When the metal atom (of those within 4 Å) whose 1s level changes most at an O vacancy (charge +2) in amorphous indium-gallium oxide (3:1 In:Ga) is calculated with r2SCAN (remark: such values missed their lab check, which had only other elements; a learned potential made the glass; some sites aren't minima in HSE06; some sites include a lasting rearrangement of the glass), the unsigned ¹¹⁵In QCC (C_Q), avg. of the 5 sites with In–O CN of 6 is 186 MHz.
When the nearest metal to an H on metal at an O vacancy holding one H (charge -1; with two electrons trapped on metals) in amorphous In-Ga-Zn-O (In:Ga:Zn = 2:3:1) is calculated with LAK on r²SCAN geometries (remark: such values missed their lab check, which had only other elements; a learned potential made the glass; most sites are probably less stable than at charge +1), the 5-site mean of the magnitude of C_Q = eQV_zz/h for In-115 where the atom in question is In is 326 MHz, the minimum magnitude of the ¹¹⁵In quadrupolar coupling constant C_Q over 5 In sites is 189 MHz, the max. absolute ¹¹⁵In QCC (C_Q, 5 In sites) is 443 MHz and the SD (1σ) of abs(C_Q) for ¹¹⁵In over 5 In sites is 93 MHz.
When a metal with a share of the trapped electrons at an O vacancy (charge 0) in amorphous In-Ga-Zn-O (In:Ga:Zn = 2:1:1) is calculated with LAK on r²SCAN geometries (remark: such values missed their lab check, which had only other elements; a learned potential made the glass; some sites may ionize in a larger cell; some sites include a lasting rearrangement of the glass), the unsigned ¹¹⁵In QCC (C_Q), avg. of the 10 sites with In–O CN of 5 is 226 MHz.
We ran r2SCAN on the metal atom (of those within 4 Å) whose 1s level changes most at interstitial H (charge +1) in amorphous indium-zinc oxide (1:2 In:Zn) (remark: such values missed their lab check, which had only other elements; a learned potential made the glass; some sites include a lasting rearrangement of the glass) and found that its 6-site mean of the magnitude of C_Q = eQV_zz/h for In-115 where the atom in question is In is 205 MHz, its minimum magnitude of the ¹¹⁵In quadrupolar coupling constant C_Q over 6 In sites is 122 MHz, its max. absolute ¹¹⁵In QCC (C_Q, 6 In sites) is 285 MHz and its SD (1σ) of abs(C_Q) for ¹¹⁵In over 6 In sites is 68 MHz.
When a metal with a share of the trapped electrons at an O vacancy holding one H (charge -1; with two electrons trapped on metals) in a-InGaZnO4 model prepared by cooling at 3 K/ps is calculated with HSE06 on r²SCAN geometries (remark: such values missed their lab check, which had only other elements; a learned potential made the glass; some sites may ionize in a larger cell; some sites include a lasting rearrangement of the glass; most sites are probably less stable than at charge +1), the unsigned ¹¹⁵In QCC (C_Q), avg. of the 6 sites with In–O CN of 5 is 209 MHz.
We ran r2SCAN on the nearest metal to an H on metal at an O vacancy holding one H (charge +1) in amorphous In-Ga-Zn-O (In:Ga:Zn = 10:1:1) (remark: such values missed their lab check, which had only other elements; a learned potential made the glass) and found that its 15-site mean of the magnitude of C_Q = eQV_zz/h for In-115 where the atom in question is In is 196 MHz, its minimum magnitude of the ¹¹⁵In quadrupolar coupling constant C_Q over 15 In sites is 64 MHz, its max. absolute ¹¹⁵In QCC (C_Q, 15 In sites) is 403 MHz, its SD (1σ) of abs(C_Q) for ¹¹⁵In over 15 In sites is 96 MHz and its ⟨abs(C_Q)⟩ of ¹¹⁵In over 10 sites bonded to 4 O and 1 H is 202 MHz.
When the nearest metal to an H on metal at an O vacancy holding two H (charge 0) in amorphous In-Ga-Zn-O (In:Ga:Zn = 3:1:2) is calculated with HSE06 on r²SCAN geometries (remark: such values missed their lab check, which had only other elements; a learned potential made the glass; some sites include a lasting rearrangement of the glass), the 8-site mean of the magnitude of C_Q = eQV_zz/h for In-115 where the atom in question is In is 207 MHz, the minimum magnitude of the ¹¹⁵In quadrupolar coupling constant C_Q over 8 In sites is 111 MHz, the max. absolute ¹¹⁵In QCC (C_Q, 8 In sites) is 295 MHz, the SD (1σ) of abs(C_Q) for ¹¹⁵In over 8 In sites is 57 MHz, the ⟨abs(C_Q)⟩ of ¹¹⁵In over 3 sites bonded to 4 O and 1 H is 199 MHz and the ⟨abs(C_Q)⟩ of ¹¹⁵In over 3 sites bonded to 5 O and 1 H is 235 MHz.